formula & symmetry & system & method & remark & ΔE$_{sub}$ [eV] \\
\hline
tetragonal TaNb$_2$CrN$_2$ & P4/nmm & Mn$_{Cr}$ center, 1/8 substitution & DFT-r2SCAN & - & 0.35 \\
rhombohedral CaTiSb$_2$ & R-3m & Ga$_{Ti}$ center, 1/7 substitution & DFT-r2SCAN & - & 2.01 \\
orthorhombic MgB$_4$ & Pnma & N$_{B}$ center (4-fold site), 1/32 substitution & DFT-r2SCAN & - & 1.23 \\
Cr3C2 & Cmcm & Cu substituting for Cr (site 1 of 2), 1 in 18 & DFT-r2SCAN & - & 1.86 \\
Ta2VO6 & P42/mnm & Cl substituting for O (site 2 of 2), 1 in 24 & r²SCAN+rVV10 & not the ground state; doubtful: it includes the strain energy of another functional's geometry & 4.34 \\
rhombohedral BaTiO$_3$ & - & Na$_{Ti}$ center, 1/7 substitution & DFT-PBEsol & - & 9.97 \\
trigonal MgPb$_3$Sn$_2$S$_6$ & P3m1 & Ag$_{Pb}$ center (site 1 of 3), 1/9 substitution & DFT-HSE06 & doubtful: it includes the strain energy of another functional's geometry & 1.14 \\
trigonal ordered Zr$_{0.5}$Ti$_{0.5}$NbN$_2$ & P3m1 & S$_{N}$ center (next to 3 Nb and 3 Ti), 1/16 substitution & DFT-HSE06 & - & 2.41 \\
Hf2TiNbSi8 & C222 & Sc substituting for Hf, 1 in 8 & DFT-PBEsol & - & 0.39 \\
orthorhombic Ba$_2$Au$_4$Sn$_3$Sb & C222 & Ag$_{Au}$ center (site 1 of 3), 1/12 substitution & DFT-r2SCAN & - & 0.46 \\
hexagonal PuNi$_5$ & P6/mmm & Co$_{Ni}$ center (6-fold site), 1/30 substitution & SevenNet-l3i5 (machine-learned potential) & - & 0.47 \\
BaPbTa2O6 & Cmmm & N substituting for O (6-fold site), 1 in 18 & vdW-DF-C09 & doubtful: it includes the strain energy of another functional's geometry & 1.87 \\
Ca2GaGeAs & P21/m & P substituting for Ge, 1 in 6 & DFT-r2SCAN & - & -0.45 \\
tetragonal HfRhPtAl & I-4m2 & Ta$_{Hf}$ center, 1/8 substitution & DFT-PBEsol & - & 1.24 \\
SrMg2Pt & R3m & Fe substituting for Pt, 1 in 8 & DFT-r2SCAN & doubtful & 3.63 \\
monoclinic Sc$_6$O$_5$ & C2/m & N$_{O}$ center (site 3 of 3), 1/15 substitution & DFT-r2SCAN & - & 1.54 \\
monoclinic InNbO$_4$ & P2/c & Cd$_{In}$ center, 1/4 substitution & PET-OMat-S+D3(BJ) (machine-learned potential) & - & 2.68 \\
tetragonal BaMg$_2$AgZn & I4mm & Cd$_{Ag}$ center, 1/9 substitution & DFT-r2SCAN & - & 0.00 \\
Sr3TiO5 & I4/mcm & Na substituting for Sr (10-fold site), 1 in 12 & DFT-PBEsol & - & 3.86 \\
TaNbAl2 & P4/mmm & Mo substituting for Ta, 1 in 8 & DFT-r2SCAN & - & 0.36 \\
orthorhombic CN & Pnnm & As$_{C}$ center, 1/16 substitution & optB88-vdW & doubtful: it includes the strain energy of another functional's geometry & 7.25 \\
Pd3Sn2S2 & I213 & Bi substituting for Sn, 1 in 8 & DFT (LDA) & doubtful: it includes the strain energy of another functional's geometry & 0.19 \\
orthorhombic ordered TlOCl$_{0.5}$Br$_{0.5}$ & Pmm2 & Te$_{Br}$ center, 1/4 substitution & r²SCAN+D4 & - & 1.85 \\
tetragonal BeTe & P4$_2$/mnm & S$_{Te}$ center, 1/16 substitution & DFT-HSE06 & - & -0.90 \\
tetragonal Ba$_2$F$_2$BrI & P4mm & Te$_{Br}$ center, 1/4 substitution & DFT (LDA) & doubtful: it includes the strain energy of another functional's geometry & 3.62 \\
monoclinic Sr$_3$SeTe$_2$ & C2/m & P$_{Se}$ center, 1/5 substitution & DFT-PBEsol & doubtful & 3.01 \\
V5S8 & C2/m & Au substituting for V (site 1 of 3), 1 in 10 & DFT-PBEsol & - & 3.18 \\
monoclinic ordered In$_{0.2}$Ga$_{0.2}$Al$_{0.6}$N & Cm & Si$_{Al}$ center (site 2 of 3), 1/9 substitution & DFT (LDA) & doubtful: it includes the strain energy of another functional's geometry & 1.79 \\
B20 PdAl & - & Pt$_{Pd}$ center, 1/16 substitution & DFT (LDA) & doubtful: it includes the strain energy of another functional's geometry & -0.33 \\
orthorhombic LaRh$_2$Zn$_5$ & Immm & Ga$_{Zn}$ center (9-fold site), 1/20 substitution & DFT-r2SCAN & - & -0.41 \\
Sc3IrGa3 & C2/m & Hg substituting for Ga (next to 1 Ga and 3 Ir), 1 in 18 & MS0 & doubtful: it includes the strain energy of another functional's geometry & 1.08 \\
Ni3GeS4 & I-42m & Sb substituting for Ni (site 1 of 2), 1 in 12 & rev-vdW-DF2 & doubtful: it includes the strain energy of another functional's geometry & 1.88 \\